When the Cu_Zn–F_O center in wurtzite ZnO (space group P63mc) (charge +1, spin 1/2, about Cs symmetry, nucleus: Cu with 3 O at 1.87 to 1.90 Å, part of the defect and with the most spin) is calculated with HSE06 (remark: transition-metal guests' couplings missed their lab check; the orbital term is left out, and may be large), the dipolar ⁶³Cu hyperfine coupling A_dip (A∥ = A_iso + 2A_dip) is -281 MHz. When the point defect Cu_Ti in rutile TiO2 (space group P42/mnm) (charge -2, spin 1/2, about C2h symmetry, nucleus: Cu with 6 O at 1.97 to 2.10 Å, part of the defect and with the most spin) is calculated with DD-PBE0 on HSE06 geometries (remark: transition-metal guests' couplings missed their lab check; the orbital term is left out, and may be large), the dipolar ⁶³Cu hyperfine coupling A_dip (A∥ = A_iso + 2A_dip) is 260 MHz. When Cu on C's site in C (space group Fd-3m) (charge 0, spin 3/2, about Td symmetry, nucleus: Cu with 4 C at 1.79 Å, part of the defect and with the most spin) is calculated with HSE06 (remark: transition-metal guests' couplings missed their lab check; the orbital term is left out, and may be large), the dipolar ⁶³Cu hyperfine coupling A_dip (A∥ = A_iso + 2A_dip) is 0.00 MHz.